First-principles data

Compound; Space group; Theory; Shear modulus [GPa]; Young's modulus (Y) [GPa]; expt.
tetragonal ZrLiAs; P4/nmm, no. 129; r2SCAN+D4; 60; 149; -
tetragonal Sn2Ni2TiSc; P-4m2, no. 115; r2SCAN meta-GGA; 52; 136; -
orthorhombic CoMo5Ta6; Immm, no. 71; r2SCAN meta-GGA; 99; 260; -
ZnGe(PO4)2; P3221; r2SCAN+rVV10; 25; 63; -
rhombohedral VMnS3; R-3, no. 148; r2SCAN meta-GGA; 34; 92; -
hexagonal MgBa3Sb2O9; P63/mmc, no. 194; r2SCAN meta-GGA; 58; 147; -
KSbS2; P21/c; r2SCAN+rVV10; 11; 28; -
tetragonal Nb4RbHO5; P4/mmm, no. 123; r2SCAN meta-GGA; 103; 251; -
trigonal V6C2N; P-31m, no. 162; r2SCAN meta-GGA; 147; 373; -
rhombohedral Ta2Cr2O11; R-3m, no. 166; r2SCAN+U; 33; 77; -
monoclinic BaMn2O9P2; C2, no. 5; r2SCAN+U; 31; 80; -
defect chalcopyrite mercury gallium selenide; I-4, no. 82; r2SCAN+rVV10; 21; 55; -
Sc3Co2Ge3; Cmcm; r2SCAN+rVV10; 75; 186; -
tetragonal GaPt8; I4/mmm, no. 139; r2SCAN meta-GGA; 65; 179; -
orthorhombic InRb3Sb2; Ibam, no. 72; r2SCAN meta-GGA; 7; 18; -
tetragonal Cu2SrO2; I41/amd, no. 141; r2SCAN+U; 30; 82; -
Bi2Ge3Te6; R3m; r2SCAN+rVV10; 21; 52; -
Ni2ZrAl; Fm-3m; r2SCAN meta-GGA; 36; 100; -
monoclinic Al2Te3 (aluminium telluride); Cc, no. 9; r2SCAN+rVV10; 19; 48; -
orthorhombic IrRhB; Pnma, no. 62; r2SCAN meta-GGA; 96; 258; -
AlTiN2; R-3m; r2SCAN meta-GGA; 209; 502; Ti0.5Al0.5N (alloy): Young's modulus = 450 GPa (film, approximate, sputtered coating, residual stress -1.5 GPa)
monoclinic CoO2 (cobalt dioxide); C2/m, no. 12; r2SCAN+U; 50; 133; -
rhombohedral SnInTe2; R-3m, no. 166; r2SCAN+rVV10; 17; 45; -
tetragonal Ir3Fe5; P4/mmm, no. 123; r2SCAN meta-GGA; 115; 297; -